Crystal & Symmetry & Case & Functional & Remark & Result \\
\hline
Ca2Si3O8 & C2/m & - & rigid-ion Morse (force field) & doubtful: it relaxed to a cell whose proportions differ from the given one's by over 8% & lowest optical phonon at the zone centre (negative if imaginary) -37.28 cm⁻¹ \\
Mo$_{2}$PtAg & Pmm2 & - & SevenNet-0 (machine-learned potential) & - & bulk modulus 229 GPa \\
CsNaPdH$_{2}$ & I4mm & +1.5% biaxial strain in the (001) plane & DFT (LDA) & - & theoretical band gap 0.37 eV \\
Cs$_{2}$Ti$_{2}$O$_{5}$ & C2/m & - & SevenNet-0 (machine-learned potential) & - & formation energy -2.71 eV per atom \\
SrAgO2 & C2/m & +2.4% uniaxial strain along [001], other dimensions held & r²SCAN+D3(BJ) & - & theoretical band gap 0.82 eV \\
Pb3Bi2Se6 & R-3m & - & DD-r²SCANH & - & theoretical band gap 0.94 eV \\
K$_{5}$AuBr$_{4}$ & C2/m & - & DFT-PBEsol & - & formation energy -1.48 eV per atom \\
BeHg$_{4}$Te$_{5}$ & I-4 & - & PET-OMAD-S+D3(BJ) (machine-learned potential) & - & volume 30.3 Å³ per atom \\
TiMoN$_{2}$ & Amm2 & - & DFT-PBEsol & - & lowest optical phonon at the zone centre (negative if imaginary) 243.1 cm⁻¹ \\
MoTaAlC & P-6m2 & - & DFT-PBEsol & - & lowest optical phonon at the zone centre (negative if imaginary) 69.02 cm⁻¹; resistivity from phonons at 300 K (in the basal plane) 15.63 μΩ cm; resistivity from phonons at 300 K (along c) 65.62 μΩ cm; electron-phonon coupling constant λ 0.337; electrons' mean free path at 300 K 7.869 nm \\
La4S2TeSeH4 & C2/m & -0.75% biaxial strain in the (010) plane & r²SCAN+D4 & - & theoretical band gap 2.30 eV \\
B1 BaTe & - & -1.5% biaxial strain in the (110) plane & PET-OMat-S (machine-learned potential) & - & lowest optical phonon at the zone centre (negative if imaginary) 85.97 cm⁻¹; mean lattice thermal conductivity at 300 K 6.817 W/(m K); mean lattice thermal conductivity at 300 K with a single isotope of each element 6.986 W/(m K) \\
CaZn$_{2}$Ga$_{2}$N$_{4}$ & Cm & - & DFT-PBEsol & - & hole mass (harmonic mean over directions) 0.420 m_e; shear modulus (Hill average) 53.44 GPa; Young's modulus (Hill average) 141.6 GPa; Poisson's ratio (Hill average) 0.325; longitudinal speed of sound in a polycrystal 6.079 km/s \\
SeO$_{2}$ & P2$_{1}$2$_{1}$2$_{1}$ & - & DFT-PBEsol & - & lowest optical phonon at the zone centre (negative if imaginary) 52.27 cm⁻¹ \\
NaInSe$_{2}$ & P-3m1 & - & DFT-HSE06 & - & theoretical smallest direct gap 2.104 eV \\
ZrMoSeTe$_{3}$ & P3m1 & - & rVV10 & - & elastic constant C33 44.00 GPa; elastic constant C44 8.01 GPa; Poisson's ratio (Hill average) 0.308 \\
Nb2CrFe & Fm-3m & - & DFT-PBEsol & - & Poisson's ratio (Hill average) 0.336; longitudinal speed of sound in a polycrystal 6.300 km/s; transverse speed of sound in a polycrystal 3.134 km/s; elastic Debye temperature 434.5 K \\
HP1-SiS2 & P21/c & +1.6% uniaxial strain along [010] & rVV10 & - & lowest optical phonon at the zone centre (negative if imaginary) 80.37 cm⁻¹ \\
gamma-H4NBr & P4/nmm & +1.5% uniaxial strain along [100], other dimensions held & B3LYP & doubtful: the step to a band edge, which was taken from another method's bands, may not hold here & theoretical band gap 5.81 eV \\
HfSnSSe$_{3}$ & P3m1 & at 1 GPa & GLLB-SC & - & theoretical band gap 0.84 eV \\
Ti3Ir2Pd & P4/mmm & - & DFT-PBEsol & without LO-TO splitting & highest zone-center phonon frequency 299 cm⁻¹ \\
Hf$_{2}$BTe & R-3m & - & SCAN & doubtful: it includes the strain energy of another functional's geometry & formation energy -0.74 eV per atom \\
Cu2AlBS4 & I-4 & -0.8% biaxial strain in the (001) plane & SevenNet-0 (machine-learned potential) & - & lowest optical phonon at the zone centre (negative if imaginary) 81.65 cm⁻¹ \\
Pd3ZnO6 & Cmmm & - & DFT-r2SCAN & doubtful: the gap is so narrow that the bands may be inverted & mean electron effective mass 0.56 electron masses \\
CaIrCu & Imma & on the lattice of CaIrPd & DFT-PBEsol & - & density of states within about 0.2 eV of the Fermi level 0.750 states/eV per atom; Drude plasma energy (mean over directions) 4.016 eV; resistivity times mean free path, ρλ (mean over directions) 13.35 10⁻¹⁶ Ω m² \\
Al2WMo & Fm-3m & - & DFT-r2SCAN & without LO-TO splitting & highest zone-center phonon frequency 328 cm⁻¹ \\
Rb$_{3}$Al$_{2}$GaBi$_{3}$H$_{3}$ & R3 & - & DFT-HSE06 & - & theoretical smallest direct gap 0.880 eV \\
Li$_{5}$BiF$_{8}$ & C2/m & - & HSE06+BSE & - & binding energy of the lowest direct exciton 2.045 eV; energy of the lowest bright exciton 4.435 eV; refractive index at 589 nm with excitons 1.612 \\
Hg$_{4}$S$_{3}$Se & Cm & - & r²SCAN+rVV10 & - & formation energy -0.24 eV per atom \\
MoAuAl & I4mm & - & PET-OMAD-S (machine-learned potential) & - & lowest optical phonon at the zone centre (negative if imaginary) 90.83 cm⁻¹ \\
Hf$_{2}$Ru & I4/mmm & on the lattice of Ti2Ru & DFT-PBEsol & - & resistivity from phonons at 300 K (in the basal plane) 7.459 μΩ cm; resistivity from phonons at 300 K (along c) 17.81 μΩ cm; electron-phonon coupling constant λ 0.326; electrons' mean free path at 300 K 9.011 nm \\
ilmenite-type MgSnO3 & R-3 & - & DFT (LDA) & without LO-TO splitting & highest zone-center phonon frequency 631 cm⁻¹ \\